Computed values

In3GaN3As (P3m1), neutral N vacancy (next to 4 In), 32-atom cell | r2SCAN | mean outward relaxation of the nearest neighbours around the defect -0.185 Å | largest displacement of a host atom 0.748 Å
plumbous chloride, Te_Cl center in a sheet, 12.5% Te | LAK | total spin moment per cell 1 μ_B | maximum site-projected spin moment 0.381 μ_B
ordered Hf0.4Zr0.4Ti0.2N (#166) | rSCAN | density of states N(E) averaged over approximately EF ± 0.4 eV 0.341 states/eV per atom
diindium trioxide(100) surface (#12), 5.8 Å film | PBE | E_vac − E_CBM 5.4 eV; vs experiment: In2O3 (Ia-3): electron affinity = 4.45 eV
1T-platinum(IV) selenide, freestanding sheet, 2 layers | rVV10 | energy of cleavage 0.5 J m⁻²
CdZn5S4TeSe (#8) | PBE+D3(BJ) (remark: doubtful: it includes the strain energy of another functional's geometry) | formation energy per atom -0.7 eV per atom
tetragonal zircon bismuth vanadium tetraoxide, Vac_V^{0} center, 36-atom cell | PBE | total spin moment per cell 1 μ_B | maximum site-projected spin moment 0.247 μ_B
MgCd2Te3(11-20) surface (#156), 9.3 Å film | WC | theoretical smallest direct gap 1.663 eV